First-principles data

SrPdIn2 (Cmcm), r2SCAN structure, axes a < c < b by HSE06 => specific Sharvin conductance, (111) plane 0.401 ×10¹⁵ S/m²
V3B4 (Immm), r2SCAN structure, axes a < b < c by r2SCAN => specific Sharvin conductance, (111) plane 0.805 ×10¹⁵ S/m²